With HSE06+D3, we obtain for a sheet of LaPtI in P-3m1 (1 layer) a calculated smallest direct gap of 1.616 eV.